DFT results

V<sub>3</sub>Zr<sub>3</sub>C (space group #227), compare: mixture by RPBE against the same mixture relaxed again → RPBE energy relative to the mixture of competing phases 72 meV atom⁻¹